Computed values

[DFT-LDA] Bi3FeO in No. 221 (remark: not the ground state): cell volume per atom = 21.7 Å3/atom